hydroxyl-covered monoclinic ZrO2(-111) with a bridging OH density of 4.5 × 10¹⁴ cm⁻², N atom (bonded to H and 2 C, and to Zr of the surface) of intact adsorbed HNMe2, coverage = 0.75/nm2 | HSE06 ΔSCF on r2SCAN+rVV10 geometries (remark: not checked against measurements) | N 1s core-level binding energy shift relative to N bonded to H and 2 C in HNMe2 vapor: -0.19 eV
buckled-dimer Si0.5Ge0.5(100)p(2×2) surface without adsorbates, N atom (bonded to 3 Si, and to Si of the surface) of intact adsorbed trisilylamine, coverage = 0.82/nm2 | HSE06 ΔSCF on r2SCAN+rVV10 geometries (remark: not checked against measurements; one random arrangement of the alloy; at best metastable, as a reacted form is lower) | XPS chemical shift of N 1s vs. N bonded to 3 Si in SiH3(NSi2H6)(g): 0.27 eV
gaseous N,N'-dimethylacetamidine (HMe-amd), N atom (bonded to H and 2 C), one molecule in free space | all-electron r2SCAN ΔSCF on r2SCAN+rVV10 geometries | XPS chemical shift of N 1s vs. N bonded to 3 H in NH3(g): -0.37 eV
SiO2 on polar-face GaN, N atom (bonded to 4 Ga at 1.91 to 1.99 Å; 2.1 Å from the defect's centre; 1.5 Å into the GaN from the interface at the Ga face (0001) of GaN) at a Ga dangling bond (backed by three N) with added O (charge -1; 0.2 Å into the GaN from the interface at the Ga face (0001) of GaN) in a stack | PBEsol ΔSCF on HSE06 geometries (remark: atoms' shifts narrowly missed their lab check; one small model of the interface) | N 1s BE shift vs. the same atom without the defect: -0.85 eV | contribution of initial-state effects to the nitrogen 1s XPS shift compared with the same atom without the defect: -1.01 eV | ΔEB^final(N 1s), screening term only, vs. the same atom without the defect: 0.16 eV
clean (111) surface of palladium, N atom (in C6H18N3Si; bonded to 2 C and Si) of reacted SiH(NMe2)3 (split into C6H18N3Si (on Pd) and H (on Pd)), coverage = 0.95/nm2 | RPBE ΔSCF on r2SCAN+rVV10 geometries (remark: not checked against measurements; other products may be lower) | chemical shift ΔEb of the N 1s core level, vacuum-referenced by adding the adsorbate-free surface's work function, relative to N bound to 2 C and Si in an isolated HSi(NMe2)3 molecule: -0.35 eV
Al2O3/GaN(0001) stack, N atom (bonded to 3 Ga at 1.84 to 1.85 Å; 2.1 Å from the defect's centre; 6.1 Å into the GaN from the interface at the N face (000-1) of GaN) at a Ga vacancy (charge -3; 6.1 Å into the GaN from the interface at the Ga face (0001) of GaN) in a stack | HSE06 ΔSCF (remark: atoms' shifts narrowly missed their lab check; one small model of the interface; the glass has partly ordered) | N 1s BE shift vs. the same atom without the defect: -2.43 eV
Si3N4 on polar-face Al0.25Ga0.75N, N atom (bonded to 1 N at 1.52 Å, 2 Si at 1.90 to 1.92 Å and 1 Ga at 2.13 Å; 0.0 Å from the defect's centre; 1.4 Å into the amorphous Si3N4 from the interface at the metal face (0001) of Al0.25Ga0.75N) at an N dangling bond (backed by two Si and one Ga) (charge +1; 1.4 Å into the amorphous Si3N4 from the interface at the metal face (0001) of Al0.25Ga0.75N) in a stack | HSE06 ΔSCF (remark: atoms' shifts narrowly missed their lab check; one small model of the interface; includes this model's interface dipole) | ΔBE(N 1s) vs. the interior average of defect-free Al0.25Ga0.75N: 2.74 eV
hydroxylated α-cristobalite SiO2(101) (single silanols, 4.9 OH/nm²), N atom (in C2CoNO3; bonded to O and Co) of the adsorbed product of the step Co(CO)3(NO) → Co(CO)2(NO)* + CO, coverage = 0.61/nm2 | HSE06 ΔSCF on r2SCAN+rVV10 geometries (remark: not checked against measurements; the product may have lower forms) | ΔEB(N 1s) referenced to gas-phase Co(CO)3(NO) (N bonded to O and Co): -1.42 eV